Calculated properties

formation of NbI₄ and SiCl₃I from NbI₅ and SiCl₃ via gas-phase abstraction | ωB97X-D3(BJ) | length of the first reactant's niobium–iodine bond undergoing reaction: 2.60 Å | MBO of the reacting Nb–I bond in reactant 1: 1.27 | first reactant's Hirshfeld charge on niobium: 0.46 e
the gas-phase protolysis NbCl4I + HI → NbCl3I2 + HCl | ωB97X-D3(BJ) | r(Nb–I) for the bond formed in the first product: 2.60 Å | MBO of the newly formed Nb–I bond in product 1: 1.27 | q_Hirshfeld(Nb) in product 1: 0.61 e | H-Cl bond length in the second product (bond formed by the reaction): 1.28 Å | Mayer bond index for the H-Cl bond formed in the second product: 0.99